Simulation summary

Crystal  Case  Functional  Remark  Result
otherwise H-covered Si(001)-2×1, with its top layer of Ge  band of the wag of BH2 bonded to two Ge (one mode per cell) at the reacting site after the step B2H6(g) → BH3* + BH3(g) (at the two atoms of one dimer (bare Ge and bare Ge)), A_cell = 2.4 nm²  GGA-PBEsol  not checked against measurements; the product may have lower forms  absolute IR intensity A per cell (E-field perpendicular to the surface) 0.8 km/mol
bare TiN(100)  reaction MoOF4 → MoOF3* + F* at a full inhibitor layer of acetylacetone (enol) (bound by Hacac → C5H7O2* + ½ H2; 3.4 per nm²), 1.78 nm² cell, gas at 10 Pa  transition-state theory on rev-vdW-DF2//r2SCAN+rVV10  not checked against measurements; each molecule is taken to wait as the bound ion; with estimated vibrations  log kb (base 10, backward reaction, s⁻¹) at 400 °C 2.5